Calculated properties

Q: What does rev-vdW-DF2 give for gaseous Al2(dmae)2Cl4 (from the crystal with space group P21/c, 2 formula units per primitive cell, hypothetical packing copied from the Ga analogue)?
A: The permanent electric dipole moment (μ) is 0.00 D, the lowest normal-mode frequency (harmonic) is 16 cm^-1, the d_avg(Al–Cl) is 2.168 Å, the d_avg(Al–O) is 1.869 Å and the d_avg(Al–N) is 2.131 Å.

Q: What does scalar-relativistic r²SCAN give for a pair of neutral C and Zn atoms in vacuum (lowest electronic state found, positive if the Zn end is positive)?
A: The dipole moment at a separation of 0.9 Å is 0.91 D, the dipole moment at a separation of 1 Å is 0.14 D, the dipole moment at a separation of 1.1 Å is 0.79 D, the dipole moment at a separation of 1.2 Å is 1.34 D, the dipole moment at a separation of 1.3 Å is 1.76 D and the dipole moment at a separation of 1.4 Å is 2.00 D.

Q: What does ωB97M-V without VV10//ωB97X-D3(BJ) give for gaseous BH(OtBu) (name: (tert-butoxo)hydridoboron)?
A: The net dipole moment is 2.15 D.

Task: estimate the ωB97M-V without VV10//ωB97X-D3(BJ) result for gaseous YH (name: yttrium monohydride).
Answer: net dipole moment 1.94 D